First-principles data

V_O in IGZO (space group No. 10) (Ga and Zn ordered in rows, charge +2, on the O site with 1 Ga at 1.94 Å and 3 In at 2.21 to 2.23 Å, atom: In with 5 O at 2.10 to 2.21 Å, 2.4 Å from the defect) was studied in HSE06 ΔSCF on r²SCAN geometries (remark: such values missed their lab check, which had only other elements), where its core-level In 3d binding-energy shift (relative to the same site in the perfect crystal) equals 0.99 eV and its core-level In 3d binding-energy shift (relative to the mean over In's sites in the perfect crystal) equals 1.01 eV.